compound	symmetry	method	formation energy [eV/atom]
Ru3MoZr4	#123	r2SCAN	-0.5